- HfTaTe4 [No. 164], Bi replacing Hf, 1 in 4: PBE+D3(BJ) DOS within ~0.4 eV of E_F 0.479 states/eV per atom